DFT results

Calculations on RuPtAl2 (P4/mmm) with optB88-vdW (remark: doubtful: it includes the strain energy of another functional's geometry) yield an energy of mixing from RuAl and PtAl in the Pm-3m structure of -135.7 meV/atom.